First-principles data

r2SCAN ΔSCF on r2SCAN+rVV10 geometries run on hydroxylated (0001) surface of wurtzite ZnO with 5.6 bridging OH groups per nm², O atom (in C2H6GaO; bonded to H and Ga, and to Zn of the surface) of the adsorbed product of the step O-GaEt2* + H2O → O-GaEt(OH)* + C2H6 (earlier: GaEt3 binds at O-H and loses Et as C2H6), surface coverage 0.92 nm⁻² (remark: not checked against measurements; the slab has an unscreened polarization field; the product may have lower forms) finished: O 1s binding energy shift relative to O bonded to 2 H in gas-phase H2O = -4.91 eV, initial-state O 1s chemical shift referenced to O bonded to 2 H atoms in the free H2O molecule = -1.54 eV, final-state contribution to the O 1s core-level shift relative to O bonded to 2 H in gas-phase H2O = -3.37 eV
PW6B95-D3(BJ)//ωB97X-D3(BJ) run on gas-phase reaction Co(tmeda)Cl2 + Si2H6 → CoH(tmeda)Cl + SiH3SiH2Cl, tmeda: tetramethylethylenediamine (remark: not checked against measurements; the saddle lies below the separated products) finished: quartet-path enthalpy barrier at 298 K measured from the separated reactants = 87.6 kJ/mol
HISS run on oxygen vacancy (V_O) in the vicinity of the Al2O3/Ge(001) interface, 1.4 Å into the amorphous Al2O3 from interface 1, the upper (001) face of Ge against Al2O3, at a site bonded to 1 Al + 1 Ge, Fermi level at the VBM of Ge, against O2 molecules (remark: one site in one model; includes a wider rearrangement of the stack; not converged with the cell's size; a lower structure may be missing; not checked against measurements) finished: defect formation energy in charge state +2 = 2.10 eV
transition-state theory on r2SCAN+rVV10 run on OH-terminated amorphous SiO2 (4.1 OH nm⁻²), reaction O-H* + MoCl5 → O-MoCl4* + HCl at a full inhibitor layer of benzotriazole (bound by benzotriazole + OH* → C6H4N3* + H2O; 2.1 per nm²), cell footprint 1.45 nm², gas pressure set to 10 Pa (remark: not checked against measurements; one patch of a glass that a learned potential made; the slab has a lower form; with estimated vibrations) finished: activation energy of the reaction from the adsorbed state, from the local Arrhenius slope at 400 °C = 0.94 eV, log10 A (s⁻¹), reaction from the adsorbed state, 400 °C = 13.2, lg(k/s⁻¹) for the reaction starting from the adsorbed state, 400 °C = 6.1, decadic logarithm of the reverse reaction rate constant, k in s⁻¹, at 400 °C = 9.9, log10 of the reactive sticking coefficient at 400 °C = -4.3
transition-state theory on ωB97M-V//r2SCAN+rVV10 run on hydroxylated monoclinic ZrO2(-111), with 4.5 bridging OH per nm², reaction Zr(NMe2)4 → Zr(NMe2)3* + NMe2* (Zr(NMe2)4 = tetrakis(dimethylamido)zirconium) at a full inhibitor layer of acetic acid (bound by AcOH + OH* → C2H3O2* + H2O; 4.5 per nm²), less one molecule per cell,, 1.33 nm² cell, gas at 10 Pa (remark: not checked against measurements; from a constrained structure, not a true saddle; in the adsorbed product the ligand only bridges to the surface; the product can fall back, so it assumes a further step that takes 1 s; with estimated vibrations) finished: log₁₀ of the net reaction rate per surface site (s⁻¹) at 150 °C, side reactions ignored = -14.6, log₁₀ of the net reaction rate per surface site (s⁻¹) at 250 °C, side reactions ignored = -15.9, log₁₀ of the net reaction rate per surface site (s⁻¹) at 350 °C, side reactions ignored = -16.8
HSE06 on r2SCAN geometries run on InGaZnO4 in a low-density amorphous state at 5.53 g/cm³, In atom (bonded to 5 O at 2.04 to 2.23 Å), pristine, quenched model 8 (remark: such values missed their lab check, which had only other elements; a learned potential made the glass; the sign means little, as η is near 1) finished: indium-115 quadrupolar coupling C_Q = 262 MHz
transition-state theory with Eckart tunneling on PW6B95-D3(BJ)//ωB97X-D3(BJ) run on gas-phase reaction HfCpCl3 + Si(OH)2(OSiH3)2 → Hf(OSi(OH)(OSiH3)2)CpCl2 + HCl, second reactant: a molecular model of a geminal silanol; surface modeled: silica (remark: not checked against measurements; overstated, as the saddle lies below the reactants) finished: log10 rate constant (cm3 molecule-1 s-1, 100 °C, high-P limit) = -16.7, log10 rate constant (cm3 molecule-1 s-1, 200 °C, high-P limit) = -17.0, log10 rate constant (cm3 molecule-1 s-1, 300 °C, high-P limit) = -17.1, log10 rate constant (cm3 molecule-1 s-1, 400 °C, high-P limit) = -17.1
scalar-relativistic r2SCAN run on an isolated pair of neutral Mn and Zr atoms, lowest electronic state found, the interaction energy over the bare nuclei's repulsion (remark: not checked against measurements; r2SCAN's free Zr atom has a configuration that isn't the lowest in CCSD(T)) finished: screening function of the repulsive pair potential at 1.5 Å = 0.000359, screening function of the repulsive pair potential at 1.6 Å = 0.000111, screening function of the repulsive pair potential at 1.8 Å = -0.000140, screening function of the repulsive pair potential at 2 Å = -0.000229